Calculated properties

We ran r2SCAN on PdAgZn$_{2}$ (No. 123) (remark: doubtful: it includes the strain energy of another functional's geometry) and found that its formation enthalpy is -0.29 eV atom⁻¹. When Cd$_{3}$Pb$_{5}$Sn$_{2}$Se$_{4}$Te$_{6}$ (No. 5) is calculated with PET-OMAD-S (machine-learned potential), the formation enthalpy is -0.37 eV atom⁻¹. When Ta$_{4}$SeS$_{11}$ (No. 6) is calculated with r2SCAN+rVV10 (remark: doubtful: it includes the strain energy of another functional's geometry), the formation enthalpy is -1.01 eV atom⁻¹. We ran HSE06 on CsRbK$_{4}$Br$_{6}$ (No. 12) (remark: doubtful: it includes the strain energy of another functional's geometry) and found that its formation enthalpy is -1.93 eV atom⁻¹. We ran r2SCAN on Fe$_{2}$IrAl$_{3}$ (No. 123) and found that its formation enthalpy is -0.44 eV atom⁻¹. When Ti$_{4}$GeC$_{2}$Bi (No. 187) is calculated with PET-OMat-S (machine-learned potential), the formation enthalpy is -0.67 eV atom⁻¹. When Sn3Se2S4 (Cm) is calculated with rev-vdW-DF2, the formation enthalpy is -0.45 eV atom⁻¹. When A15 W$_{3}$Si (No. 223) is calculated with AM05, the formation enthalpy is -0.13 eV atom⁻¹. We ran PBEsol+D3(BJ) on Si2S3Se (Cm) (remark: doubtful: it relaxed to a cell whose proportions differ from the given one's by over 8%) and found that its formation enthalpy is -0.66 eV atom⁻¹. When LaY3Bi2AsTe (C2/m) is calculated with HSE06, the formation enthalpy is -1.43 eV atom⁻¹. When AgCuGa$_{2}$Se$_{4}$ (No. 82) is calculated with MS-PBEl, the formation enthalpy is -0.40 eV atom⁻¹. When Cu4In3Bi (Pmm2) is calculated with LDA (remark: doubtful: it includes the strain energy of another functional's geometry), the formation enthalpy is 0.05 eV atom⁻¹. We ran PBEsol+D3 on Cs$_{3}$KLi$_{2}$Sb$_{2}$ (No. 6) (remark: doubtful: it includes the strain energy of another functional's geometry) and found that its formation enthalpy is -0.58 eV atom⁻¹. We ran TM on Sc$_{5}$GeSe$_{5}$ (No. 12) (remark: doubtful: it includes the strain energy of another functional's geometry) and found that its formation enthalpy is -1.63 eV atom⁻¹. When In6AlN7 (R3m) is calculated with r2SCAN+D3(BJ) (remark: doubtful: it includes the strain energy of another functional's geometry), the formation enthalpy is -0.28 eV atom⁻¹. When Hf6CN (P-31c) is calculated with SevenNet-0 (machine-learned potential), the formation enthalpy is -0.80 eV atom⁻¹.